Simulation summary

single Al atom adsorbed on W(211) / GGA-PBEsol / d_TS(ad–W), shortest, lowest-barrier hop: 2.65 Å / vertical distance above the clean surface's outermost atom at the saddle of the minimum-barrier hop: 1.40 Å / Bader charge in the transition state (TS) of the easiest hop: 0.67 e / magnitude of the Hirshfeld atomic spin population N↑ − N↓ of the adatom at the easiest hop's saddle point: 0.00 μB